Calculated properties

ZrSSe, sheet
functional: PBE+D3(BJ)
ionization energy: 5.8 eV

SbGaSe2Te, sheet
functional: LDA
remark: doubtful
ionization energy: 4.7 eV

CdBr2 (cadmium bromide), sheet, bilayer, 0° twist, Br over deeper-lying Br
functional: LDA
ionization energy: 7.2 eV

GaS (gallium(II) sulfide), sheet, 2L, θ = 180°, S atop Ga
functional: LDA
ionization energy: 6.1 eV

MoS2 (molybdenum disulfide), sheet, untwisted bilayer, S facing a hollow of the other layer
functional: LDA
remark: doubtful
ionization energy: 5.4 eV

GaTe, sheet, two layers, parallel, Te over Ga
functional: HSE06@PBE
remark: doubtful
ionization energy: 5.1 eV

WSeTe, sheet, parallel-stacked bilayer, Se on top of W
functional: HSE06@PBE
remark: doubtful
ionization energy: 4.3 eV

CdCl2 (cadmium chloride), sheet
functional: LDA
ionization energy: 8.0 eV

InS (indium monosulfide), sheet, parallel-stacked bilayer, S on top of In
functional: PBE+D3(BJ)
ionization energy: 6.1 eV

PbSe (lead selenide), sheet, untwisted bilayer, Pb facing a hollow of the other layer
functional: r2SCAN
remark: doubtful
ionization energy: 6.2 eV

MgCl2 (magnesium chloride), sheet, parallel bilayer, Cl-on-Cl stacking
functional: PBE+D3(BJ)
ionization energy: 8.2 eV

BiSbSe2Te, sheet
functional: HSEsol
remark: doubtful
ionization energy: 6.0 eV

BiSbSeTe2, sheet, parallel-stacked bilayer, Te on top of Se
functional: LDA
remark: doubtful
ionization energy: 5.2 eV

ordered In0.5Ga0.5Te, sheet, 180°-twisted bilayer with Te in the hollow position
functional: HSE06@PBE
remark: doubtful
ionization energy: 5.0 eV

InSe (indium monoselenide), sheet, 2L, θ = 180°, Se atop In
functional: PBE+D3
ionization energy: 5.7 eV

ZrS2 (zirconium disulfide), sheet, parallel-stacked bilayer, S on top of Zr
functional: LDA+SOC
ionization energy: 6.5 eV

ordered In0.5Ga0.5S, sheet, 180°-twisted bilayer with S in the hollow position
functional: LDA
remark: doubtful
ionization energy: 6.4 eV

GeC (germanium carbide), sheet
functional: PBEsol
ionization energy: 4.5 eV

HfSe2 (hafnium diselenide), sheet, parallel-stacked bilayer, Se on top of Hf
functional: PBE0@PBE
ionization energy: 6.3 eV

WSSe, sheet, untwisted bilayer, Se facing a hollow of the other layer
functional: PBE+D3(BJ)
remark: doubtful
ionization energy: 5.6 eV

Bi2Te3 (bismuth telluride), sheet, parallel-stacked bilayer, Te on top of Bi
functional: PBE+D3(BJ)
ionization energy: 5.0 eV

AsSbSe2Te, sheet
functional: LDA
remark: doubtful
ionization energy: 5.5 eV

InTe (indium monotelluride), sheet, untwisted bilayer, Te facing a hollow of the other layer
functional: r²SCAN+D3(BJ)
ionization energy: 5.3 eV

PbCl2 (lead chloride), sheet, parallel bilayer, Cl-on-Cl stacking
functional: r2SCAN
ionization energy: 7.7 eV